DFT results

formula & space group & system & functional & density of states within about 0.2 eV of the Fermi level [states/eV per atom] \\
\hline
Ti4RuAlC2 & P-6m2 & on the lattice of Zr4RuAlC2 & LDA & 0.707 \\